Computed values

At the DFT (r2SCAN) level, Ba4RhAsBrCl [P2/m] (-1% uniaxial strain along [010]) shows a maximum distance from Rh to its first-shell neighbors of 3.113 Å and a ⟨ε⊥⟩ of 0.308 %. According to HSE06+D3, RhBr3 [C2/m] (at 1 GPa) has a maximum distance from Rh to its first-shell neighbors of 2.470 Å and a relative volume change of -5.254 %.